Task: estimate the HISS result for Ga on the In site (site 2 of 3) in orthorhombic Ba-Ag-Zn-In compound Ba2AgZn3In4 (space group C222) (1/12 substitution).
Answer: density of states within about 0.4 eV of the Fermi energy 0.440 states/eV per atom

Q: What does TM give for orthorhombic Ca-Zn compound Ca2Zn3 (space group Immm)?
A: The density of states within about 0.4 eV of the Fermi energy is 0.558 states/eV per atom.

Q: What does HSE06+D3(BJ) give for trigonal Pt2SSe5Ti (space group P3m1)?
A: The density of states within about 0.4 eV of the Fermi energy is 0.080 states/eV per atom.

Q: What does GGA-PBEsol give for HfMoSi4 (space group P4/mmm)?
A: The density of states within about 0.4 eV of the Fermi energy is 0.281 states/eV per atom.

Q: What does vdW-DF-cx give for a neutral Y-on-Ir antisite (5-fold site) in YIr2Si2 (space group P4/nmm) (30-atom cell)?
A: The density of states within about 0.4 eV of the Fermi energy is 0.416 states/eV per atom.

Task: estimate the rev-vdW-DF2 result for P on the Se site (site 4 of 4) in trigonal MoSe2Te2Ti (space group P3m1) (1/12 substitution).
Answer: density of states within about 0.4 eV of the Fermi energy 0.558 states/eV per atom

Q: What does r²SCAN+rVV10 give for cubic niobium cobalt carbide (NbCo3C4) (space group Pm-3m)?
A: The density of states within about 0.4 eV of the Fermi energy is 0.426 states/eV per atom.

Task: estimate the GGA-PBEsol result for Pb substituting for Bi in Pd3Bi2MnO8 (space group P-1) (1 in 4).
Answer: density of states within about 0.4 eV of the Fermi energy 0.137 states/eV per atom, spin polarization near the Fermi level 0.70 %, total spin magnetic moment of the cell 5.838 μ_B and maximum local spin moment 2.459 μ_B

Q: What does AM05 give for cubic copper aluminum oxide (CuAl2O4) (space group Fd-3m)?
A: The density of states within about 0.4 eV of the Fermi energy is 0.498 states/eV per atom, the spin polarization near the Fermi level is -65.09 % and the maximum local spin moment is 0.630 μ_B.

Task: estimate the HSE06 hybrid DFT result for Hf substituting for Au in Au3Cu (space group Pm-3m) (8.33% Hf).
Answer: density of states within about 0.4 eV of the Fermi energy 0.313 states/eV per atom

Task: estimate the r2SCAN meta-GGA result for Cd substituting for Ga in Ti2GaN (space group P63/mmc) (1 in 8).
Answer: density of states within about 0.4 eV of the Fermi energy 0.423 states/eV per atom

Q: What does HSE06 hybrid DFT give for Ag on the Ti site (7-fold site) in monoclinic titanium boride (Ti3B4) (space group C2/m) (1/15 substitution)?
A: The density of states within about 0.4 eV of the Fermi energy is 0.258 states/eV per atom.

Task: estimate the DFT-LDA result for As3Se2 (space group R-3m).
Answer: density of states within about 0.4 eV of the Fermi energy 0.421 states/eV per atom

Q: What does GGA-PBEsol give for neutral antisite B on the Si sublattice in T2-B2SiTa5 (periodic cell with 32 atoms)?
A: The density of states within about 0.4 eV of the Fermi energy is 0.396 states/eV per atom.

Task: estimate the rev-vdW-DF2 result for P substituting for C (site 1 of 3) in HfZrCN (space group P3m1) (16.7% P).
Answer: density of states within about 0.4 eV of the Fermi energy 0.258 states/eV per atom

Task: estimate the r²SCAN-L result for monoclinic Y-Ag-Ga compound Y3Ag3Ga8 (space group C2/m).
Answer: density of states within about 0.4 eV of the Fermi energy 0.286 states/eV per atom